According to r²SCAN, ScVCoB₆ (scandium vanadium cobalt boride) (space group P2/m, monoclinic) has a calculated density of 4.85 g/cm^3, an energy above the convex hull of competing phases of 61 meV per atom, a cohesive energy of 6.25 eV/atom and a density of states at the Fermi level of 0.33 per eV per atom.

At the the RPA on the spins' coupling (on r2SCAN+U's orbitals) level, BiRuO4 (space group P1) shows a RPA energy gain of ferromagnetic over antiparallel alignment of -369 meV per magnetic atom.

At the r²SCAN level, the Mn-Co-Sn compound MnCo₂Sn₃ (space group Cmmm, orthorhombic) shows a calculated band gap of 0.00 eV.

According to r²SCAN, Mg₂BeSi₃N₆ (space group Pna2₁, orthorhombic) has a calculated direct gap E_g^dir of 5.67 eV.

At the r2SCAN+rVV10 level, KVH₃ (potassium vanadium hydride) (space group Pm3̄m, cubic) shows a calculated density of 2.64 g/cm^3, an energy above the convex hull of competing phases of 56 meV per atom and a cohesive energy of 2.85 eV/atom.

At the r2SCAN+rVV10 level, NiBSb₂ (space group C2/m, monoclinic) (ISPIN = 1) shows an E_f of -0.07 eV/atom.

According to HSE, Rb7TlGe7SiTe12 (space group R3) has a calculated band gap of 2.08 eV.

At the r²SCAN level, Y₂Si (yttrium silicide) (space group Pmma, orthorhombic) shows a cell volume per atom of 25.9 Å³/atom.